Simulation summary

crystal  space group  case  theory  wire-grid extinction ratio at 365 nm [dB]  wire-grid transmittance at 365 nm [%]
CaV2O5  Pmmn  -  Meep, on r2SCAN with the gap of HSE06  0.8  94
Sc3Hf5N8  R-3m  -  Meep, on r2SCAN  4.4  75
BaLaBi  I4/mmm  gap: HSE06, wavelength: 365, period: 100, width: 30, height: 150  Meep, on PBEsol  25.5  65
Bi2O2Te  I4/mmm  gap: own, wavelength: 365, period: 100, width: 30, height: 150  Meep, on r2SCAN  41.3  62
PtZnGe  F-43m  -  Meep, on r2SCAN  25.7  66
AgIn2AsTe2  I-4m2  -  Meep, on r2SCAN+rVV10 with the gap of HSE06  19.3  71
NaHgIn  Pnma  -  Meep, on r2SCAN  23.8  70
La6Ir3Sn  I4/mcm  gap: HSE06, wavelength: 365, period: 100, width: 30, height: 150  Meep, on r2SCAN  28.0  66
YRh2  Fd-3m  -  Meep, on r2SCAN  27.5  69
A15 V3Si  -  gap: HSE06, wavelength: 365, period: 100, width: 30, height: 150  Meep, on PBEsol  35.8  69
B2 CoGa  Pm-3m  -  Meep, on r2SCAN  17.1  67
Ti3SiN2  P63/mmc  -  Meep, on r2SCAN  20.7  64
ScV3O9  C2/c  -  Meep, on r2SCAN+U with the gap of HSE06  0.0  96
Cu2GaSn  Fm-3m  -  Meep, on r2SCAN  22.6  74
Mn3Co8Si5  Pm-3m  -  Meep, on r2SCAN  40.0  64
Zr2SnN  P63/mmc  -  Meep, on r2SCAN  25.6  66
Mg4Rh7P6  Im-3m  -  Meep, on r2SCAN+rVV10  27.7  66
Hf6Zr3N  Cmc21  -  Meep, on r2SCAN  26.9  67
ScIrGe  Pnma  -  Meep, on r2SCAN  34.9  64
LiSc3O4  Pm-3m  -  Meep, on r2SCAN  -0.3  67
KCrSnS4  Pm  -  Meep, on r2SCAN with the gap of HSE06  10.7  80
IrV3O9  C2/c  -  Meep, on r2SCAN+U with the gap of HSE06  10.4  69
Dy6Fe2In  Immm  -  Meep, on r2SCAN  24.7  66
Zr2CuSi4  Cmcm  -  Meep, on r2SCAN  36.4  64
YCr2AsO8  Cm  gap: own, wavelength: 365, period: 100, width: 30, height: 150  Meep, on r2SCAN+U  6.3  83
Y3ZrN4  Cmmm  -  Meep, on r2SCAN  13.0  73
ordered HgSe0.5S0.5  P-4m2  -  Meep, on r2SCAN  14.4  69
Sc6Al2O  Fm-3m  -  Meep, on r2SCAN  17.1  63
HfTa2N  P4/nmm  -  Meep, on r2SCAN  20.7  65
RuIr3O8  Immm  -  Meep, on r2SCAN  13.7  74
La2SnSe  I41/amd  -  Meep, on r2SCAN  18.8  66
ordered Hf0.25Zr0.75C  R-3m  -  Meep, on r2SCAN  23.5  66